Computed values

Q: What does GLLB-SC give for Fe2GeS2Se (Pc, monoclinic) (-1.6% uniaxial strain parallel to [001])?
A: The calculated energy band gap is 0.56 eV.